Calculated properties

When the aqueous half-reaction [Sb(OH)5(H2O)] + 2 H⁺ + 2 e⁻ ⇌ [Sb(OH)3] + 3 H2O is calculated with r²SCAN-D4/SMD//B3LYP-D4 with no outer waters (remark: the same calculation in ωB97M-V/SMD missed its lab check; the method's mean absolute error on like measurements is 0.26 V), the standard reduction potential vs SHE is 0.68 V.
We ran ωB97M-V/SMD//B3LYP-D4 with 12 explicit outer waters on the aqueous half-reaction [Ti(OH)3(H2O)3]⁺ + e⁻ ⇌ [Ti(OH)3(H2O)3] (remark: the method's mean absolute error on like measurements is 0.19 V) and found that its standard reduction potential vs SHE is -0.45 V.
When the aqueous half-reaction [CeF3(H2O)5]⁺ + e⁻ ⇌ [CeF3(H2O)3] + 2 H2O is calculated with ωB97M-V/SMD//B3LYP-D4 with 12 explicit outer waters (remark: the method's mean absolute error on like measurements is 0.19 V), the standard reduction potential vs SHE is 1.02 V.
We ran r²SCAN-D4/SMD//B3LYP-D4 with 12 explicit outer waters on the aqueous half-reaction [Cu(NH3)2(H2O)4]²⁺ + e⁻ ⇌ [Cu(NH3)2]⁺ + 4 H2O (remark: the method's mean absolute error on like measurements is 0.30 V) and found that its standard reduction potential vs SHE is 0.11 V.
We ran r²SCAN-D4/SMD//B3LYP-D4 with 12 explicit outer waters on the aqueous half-reaction [MnCl(H2O)5]²⁺ + e⁻ ⇌ [MnCl(H2O)5]⁺ (remark: the method's mean absolute error on like measurements is 0.30 V) and found that its standard reduction potential vs SHE is 0.91 V.
We ran PBE0-D3(BJ)/SMD//B3LYP-D4 with 12 explicit outer waters on the aqueous half-reaction [RuOF3(OH)(H2O)] + 2 H⁺ + 2 e⁻ ⇌ [RuF3(OH)(H2O)2] (remark: the method's mean absolute error on like measurements is 0.19 V; a closed shell was kept, though an open one is lower) and found that its standard reduction potential vs SHE is 1.75 V.
When the aqueous half-reaction [RuOF4(H2O)] + 2 e⁻ ⇌ [RuF4(OH)2]²⁻ is calculated with r²SCAN-D4/SMD//B3LYP-D4 with 12 explicit outer waters (remark: the method's mean absolute error on like measurements is 0.30 V; spin-contaminated), the standard reduction potential vs SHE is 1.39 V.
We ran ωB97M-V/SMD//B3LYP-D4 with no outer waters on the half-reaction [Mn(OH)2(H2O)4]⁺(aq) + H⁺(aq) + e⁻ → [Mn(OH)(H2O)5]⁺(aq) (remark: this method missed its lab check; the method's mean absolute error on like measurements is 0.49 V) and found that its standard reduction potential vs SHE is 1.18 V.